First-principles data

the gas-phase dissociative ionization e⁻ + EtCpH → C6H7 (SMILES [CH2]C1=CC=CC1) + CH3⁺ + 2 e⁻ (parent molecule: 1-ethylcyclopentadiene) was studied in PBE0-D3(BJ)//ωB97X-D3(BJ), where its thermodynamic threshold energy at 0 K equals 12.80 eV.
the gas-phase dissociative ionization e⁻ + As(OMe)2 → As(OMe) + OCH3⁺ (rearranged) + 2 e⁻ was studied in r2SCAN-D4//ωB97X-D3(BJ) (remark: not checked against measurements), where its thermodynamic threshold energy at 0 K equals 10.31 eV.
the gas-phase ion-pair formation e⁻ + HfCl2(OiPr) → HfCl2⁻ + OiPr⁺ (rearranged) + e⁻ was studied in PBE0-D3(BJ)//ωB97X-D3(BJ) (remark: not checked against measurements), where its thermodynamic threshold energy at 0 K equals 9.66 eV.
the gas-phase dissociative electron attachment e⁻ + SnMe(OMe) → Sn(OMe)⁻ + CH3 was studied in r2SCAN-D4//ωB97X-D3(BJ) (remark: not checked against measurements), where its thermodynamic threshold energy at 0 K equals 1.23 eV.
gas-phase OH⁺ formation via e⁻ + B(OH)3 → B(OH)2 + OH⁺ + 2e⁻ was studied in CCSD(T)//ωB97X-D3(BJ) (remark: not checked against measurements), where its thermodynamic threshold energy at 0 K equals 19.22 eV.
the process AuBr(g) + e⁻ → Au⁺(g) + Br(g) + 2e⁻ was studied in r2SCAN-D4//ωB97X-D3(BJ) (remark: not checked against measurements), where its thermodynamic threshold energy at 0 K equals 12.34 eV.
the gas-phase DEA pathway from Ta(CF3)Cl4 to the fragment anion CF3⁻ and its neutral counterpart TaCl4 was studied in B2GP-PLYP-D3(BJ)//ωB97X-D3(BJ) (remark: not checked against measurements), where its thermodynamic threshold energy at 0 K equals 0.53 eV.
the gas-phase dissociative electron attachment e⁻ + GaCl2(NMe2) → GaCl2⁻ + NMe2 was studied in ωB97M-V//ωB97X-D3(BJ) (remark: not checked against measurements), where its thermodynamic threshold energy at 0 K equals 0.02 eV.
Within PBE0-D3(BJ)//ωB97X-D3(BJ), the gas-phase dissociative ionization e⁻ + SiMe(OMe)3 → Si(OMe)3 + CH3⁺ + 2 e⁻ (remark: not checked against measurements) is found to have a thermodynamic threshold energy at 0 K of 13.99 eV.
Cl⁻ production by DEA to gas-phase IrCl2 with IrCl as the neutral fragment was studied in PBE0-D3(BJ)//ωB97X-D3(BJ) (remark: not checked against measurements), where its thermodynamic threshold energy at 0 K equals 0.50 eV.
Within B2GP-PLYP-D3(BJ)//ωB97X-D3(BJ), O⁻ production by DEA to gas-phase HCOCl with CHCl as the neutral fragment (remark: not checked against measurements; a ground state's spin is unsure) is found to have a thermodynamic threshold energy at 0 K of 6.38 eV.
F⁻ production by DEA to gas-phase (COF)2 with OCFCO as the neutral fragment (parent molecule: oxalyl fluoride) was studied in ωB97M-V//ωB97X-D3(BJ) (remark: not checked against measurements), where its thermodynamic threshold energy at 0 K equals 1.64 eV.
Within ωB97M-V//ωB97X-D3(BJ), the Sn(OH)3⁺ + H + 2e⁻ channel in electron ionization of gaseous SnH(OH)3 (remark: not checked against measurements) is found to have a thermodynamic threshold energy at 0 K of 11.11 eV.
Within r2SCAN-D4//ωB97X-D3(BJ), the gas-phase dissociative ionization e⁻ + InMe2(NEt2) → InMe2⁺ + NEt2 + 2 e⁻ (remark: not checked against measurements) is found to have a thermodynamic threshold energy at 0 K of 8.28 eV.
the Ir(CO)2⁻ + Br dissociation channel of electron attachment to an isolated IrBr(CO)2 molecule was studied in PBE0-D3(BJ)//ωB97X-D3(BJ) (remark: not checked against measurements), where its thermodynamic threshold energy at 0 K equals 1.45 eV.
Within B2GP-PLYP-D3(BJ)//ωB97X-D3(BJ), the SiCl(NH3)⁺ + Cl + 2e⁻ channel in electron ionization of gaseous SiCl2(NH3) (remark: not checked against measurements) is found to have a thermodynamic threshold energy at 0 K of 10.54 eV.
the gas-phase dissociative electron attachment e⁻ + Ir(CO)(NH3) → Ir(NH3)⁻ (as loosely held pieces) + CO was studied in ωB97M-V//ωB97X-D3(BJ) (remark: not checked against measurements), where its thermodynamic threshold energy at 0 K equals 2.56 eV.
Within PBE0-D3(BJ)//ωB97X-D3(BJ), the gas-phase dissociative electron attachment e⁻ + Cu(NMe2)2 → Cu(NMe2)⁻ + NMe2 (remark: not checked against measurements) is found to have a thermodynamic threshold energy at 0 K of 1.78 eV.
the gas-phase dissociative ionization e⁻ + cod → C8H11 (SMILES [CH]1/C=C\CC/C=C\C1) + H⁺ + 2 e⁻ (parent molecule: 1,5-cyclooctadiene) was studied in CCSD(T)//ωB97X-D3(BJ), where its thermodynamic threshold energy at 0 K equals 17.24 eV.
F⁻ production by DEA to gas-phase IrOF2 with IrOF as the neutral fragment was studied in r2SCAN-D4//ωB97X-D3(BJ) (remark: not checked against measurements), where its thermodynamic threshold energy at 0 K equals 0.29 eV.
Within ωB97M-V//ωB97X-D3(BJ), the gas-phase dissociative ionization e⁻ + ScCl2(NEtMe) → ScCl2 + NEtMe⁺ (rearranged) + 2 e⁻ (remark: not checked against measurements) is found to have a thermodynamic threshold energy at 0 K of 8.97 eV.
the gas-phase dissociative ionization e⁻ + AlMe3(NHMe2) → AlMe3⁺ + HNMe2 + 2 e⁻ was studied in PBE0-D3(BJ)//ωB97X-D3(BJ) (remark: not checked against measurements), where its thermodynamic threshold energy at 0 K equals 9.91 eV.
Within CCSD(T)//ωB97X-D3(BJ), the gas-phase dissociative ionization e⁻ + GaEtCl → GaEt⁺ + Cl + 2 e⁻ (remark: not checked against measurements) is found to have a thermodynamic threshold energy at 0 K of 10.42 eV.
Within ωB97M-V//ωB97X-D3(BJ), the gas-phase dissociative ionization e⁻ + AsCl2(OtBu) → AsCl2⁺ + OtBu + 2 e⁻ (remark: not checked against measurements) is found to have a thermodynamic threshold energy at 0 K of 11.72 eV.
the gas-phase ion-pair formation e⁻ + GaMe(NHMe) → GaMe⁺ + NHMe⁻ + e⁻ was studied in PBE0-D3(BJ)//ωB97X-D3(BJ) (remark: not checked against measurements), where its thermodynamic threshold energy at 0 K equals 9.25 eV.
Within PBE0-D3(BJ)//ωB97X-D3(BJ), Cl⁻ production by DEA to gas-phase CoFCl2 with CoFCl as the neutral fragment (remark: not checked against measurements) is found to have a thermodynamic threshold energy at 0 K of -1.45 eV.
the gas-phase dissociative electron attachment e⁻ + GaMe2(CH2Ph) → GaMe(CH2Ph)⁻ + CH3 was studied in PBE0-D3(BJ)//ωB97X-D3(BJ) (remark: not checked against measurements), where its thermodynamic threshold energy at 0 K equals 1.79 eV.
Within CCSD(T)//ωB97X-D3(BJ), the polar dissociation of an isolated RhBr2 molecule to RhBr⁺ and Br⁻ by electron impact (remark: not checked against measurements) is found to have a thermodynamic threshold energy at 0 K of 8.03 eV.
the gas-phase ion-pair formation e⁻ + Fe(CO)3(NCMe) → Fe(CO)2(NCMe)⁻ + CO⁺ + e⁻ (NCMe: acetonitrile) was studied in r2SCAN-D4//ωB97X-D3(BJ) (remark: not checked against measurements), where its thermodynamic threshold energy at 0 K equals 14.43 eV.
Within r2SCAN-D4//ωB97X-D3(BJ), the gas-phase dissociative electron attachment e⁻ + Hf(NMe2)2(OiPr) → Hf(NMe2)2 + OiPr⁻ (remark: not checked against measurements) is found to have a thermodynamic threshold energy at 0 K of 3.57 eV.
Within r2SCAN-D4//ωB97X-D3(BJ), the gas-phase dissociative electron attachment e⁻ + MoCl(OMe) → Mo(OMe) + Cl⁻ (remark: not checked against measurements) is found to have a thermodynamic threshold energy at 0 K of 0.74 eV.
the gas-phase dissociative ionization e⁻ + YCl3(OMe2) → YCl3⁺ + Me2O + 2 e⁻ was studied in B2GP-PLYP-D3(BJ)//ωB97X-D3(BJ) (remark: not checked against measurements), where its thermodynamic threshold energy at 0 K equals 12.12 eV.